Calculated properties

| Compound | Symmetry | System | Method | Total energy with respect to the P3m1 configuration with 25% unlike-atom pairs [meV per atom] |
|---|---|---|---|---|
| AlGaN$_2$ | P3m1 | P3m1-type order, 12% pairs of dissimilar atoms | SevenNet-0+D3(BJ) (machine-learned potential) | 5.816 |